η2-AlCu, +1.5% [001] uniaxial strain by EAM (force field) => energy difference ΔE with respect to the unstrained lattice 1.155 meV atom⁻¹, uniaxial normal stress (compression negative) 1.876 GPa
Pb4 Se5 Sn1 [I4/mmm, #139], under biaxial strain of -0.8% in the (001) plane by SevenNet-0 (machine-learned potential) => energy difference ΔE with respect to the unstrained lattice 1.306 meV atom⁻¹, average in-plane normal stress (+ tensile, − compressive) -0.906 GPa
fluorite-type SrF2, under biaxial strain of -2.25% in the (001) plane by PBEsol => energy difference ΔE with respect to the unstrained lattice 7.892 meV atom⁻¹, average in-plane normal stress (+ tensile, − compressive) -3.238 GPa
cubic V3Si, +2% (001) biaxial strain, out-of-plane dimension fixed by MACE-MPA-0 (machine-learned potential) => energy difference ΔE with respect to the unstrained lattice 10.32 meV atom⁻¹, average in-plane normal stress (+ tensile, − compressive) 6.010 GPa